Computed values

We ran r2SCAN on CeCoGeH (space group P4/nmm, no. 129) (-0.8% equibiaxial strain in (110)) and found that its energy relative to the unstrained cell is 1.512 meV/atom and its mean in-plane stress, positive in tension is -1.738 GPa.

We ran PET-OMAD-S (machine-learned potential) on MgCoNi3O8 (space group R-3m, no. 166) and found that its volume is 10 Å³/atom.